Simulation summary

When substitutional Sb on Ge or Si sites at the Ge/Si(001) interface (1.69×10¹⁴ per cm²) is calculated with r²SCAN, the energy relative to the main interface site (in place of Si, in the interior of Si) is -0.04 eV, the energy relative to the main interface site (in place of Si, in the sixth atomic layer of Si) is -0.02 eV, the energy relative to the main interface site (in place of Si, in the third atomic layer of Si) is 0.00 eV, the energy relative to the main interface site (in place of Si, in the second atomic layer of Si) is 0.05 eV, the energy relative to the main interface site (in place of Si, in the first atomic layer of Si) is 0.04 eV and the energy relative to the main interface site (in place of Ge, in the second atomic layer of Ge) is 0.08 eV. We ran r2SCAN+rVV10 with HSE06 band edges on tetragonal CdSnP$_2$(100) grown on cubic ZnSe(100), coincidence cell 2 (remark: not checked against measurements) and found that its valence offset (film less substrate) is 0.14 eV and its conduction offset (film less substrate) is -1.00 eV. We ran r2SCAN+rVV10 with HSE06 band edges on cubic CdTe(110) covered by monoclinic HfTe$_3$(001) (remark: this method failed a lab check: a barrier's change between two metals on one substrate) and found that its electron barrier is 0.81 eV and its hole barrier is 0.49 eV. We ran r²SCAN on phosphorus impurity on the Si site at an abrupt Si(001)/SiO$_2$ interface (0.84×10¹⁴ per cm²) (remark: an idealized interface; this method failed its lab check) and found that its segregation energy (from the interior of Si) is -0.30 eV. When the interface between ScNi and 4H-SiC(0001) is calculated with r²SCAN, the interface energy is 1.08 J/m². When orthorhombic In$_4$Se$_3$(010) covered by orthorhombic ZrSi(111) is calculated with r2SCAN+rVV10 with HSE06 band edges (remark: this method failed a lab check: a barrier's change between two metals on one substrate), the electron barrier is -0.09 eV and the hole barrier is 0.71 eV. We ran r2SCAN+rVV10 on Au(001) bonded to MgWO$_4$($\bar{1}$11) (wolframite structure) and found that its spacing is 2.27 Å. We ran r2SCAN+rVV10 on tetragonal TaO$_2$(110) on a rhombohedral KPrS$_2$(0001) substrate and found that its shortest distance across is 2.59 Å and its interface dipole is 1.39 eV.